First-principles data

Calculations on a C atom (in C8H18N2W; bonded to 3 H and C; one of 6 alike) of the adsorbed product of the step O-H* + O-W(NtBu)2(NMe2)* → (O)2W(NtBu)2* + HNMe2 (earlier: W(NtBu)2(NMe2)2 binds at O-H and loses NMe2 as HNMe2) on amorphous SiO2 with a surface OH density of 4.1 nm⁻² (areal coverage of 0.69 per square nanometer) with r²SCAN+rVV10 (remark: one small patch, and a learned potential made the glass; the surface is metastable, as it has a lower form; the product may have lower forms) yield a carbon–hydrogen bond length of 1.09 Å, a r(C-C) of 1.53 Å and a z − z(top heavy atom of the adsorbate-free surface) of 1.0 Å.